Computed values

compound  space group  method  remark  ΔH_mix relative to Ca3WO6 (P21/c) and Mg3WO6 (P21/c) [meV per atom]
CaMg5W2O12  P-1  SCAN  doubtful: it includes the strain energy of another functional's geometry  39.20